| Crystal | Symmetry | Theory | Shear modulus G [GPa] | Tensile modulus [GPa] |
|---|---|---|---|---|
| Si2P2S | Cmc21 | r2SCAN+rVV10 | 41 | 97 |
| NiSc4N3 | P4mm | DFT-LDA | 116 | 287 |